Simulation summary

layered hexagonal AlN alloyed with Ca and Zr (8.33% and 8.33% of the cation sublattice, respectively), flat layers imposed, Al$_{40}$Ca$_{4}$Zr$_{4}$N$_{48}$ SQS supercell, one configuration, coherent with wurtzite (0001) at +2% biaxial strain | r²SCAN (remark: not checked against measurements) | cell length a 3.275 angstrom | c 4.466 angstrom